Task: estimate the r2SCAN+rVV10 result for HfMg (P-6m2).
Answer: mass density 7.54 g/cm^3, formation energy ΔEcp relative to the most competing phases 38 meV/atom, atomization energy per atom 4.21 eV/atom and DOS at the Fermi level 0.51 per eV per atom

Task: estimate the r2SCAN result for Ir3Os5Ta3WZn4 (R3m).
Answer: mass density 17.76 g/cm^3, atomization energy per atom 6.56 eV/atom and DOS at the Fermi level 0.06 per eV per atom